Computed values

an N vacancy near the interface of Si3N4 on the polar faces of Al0.25Ga0.75N, 5.5 Å into the amorphous Si3N4 from interface 1, the metal face, (0001), of Al0.25Ga0.75N against Si3N4, at a site bonded to 3 Si | r2SCAN (remark: one site in one model; the defect moves or rebonds away from this site; the same calculation in HSE06 missed its lab check) | E(+1/-1) − E$_{V}$, with E$_{V}$ of Al$_{0.25}$Ga$_{0.75}$N: 1.99 eV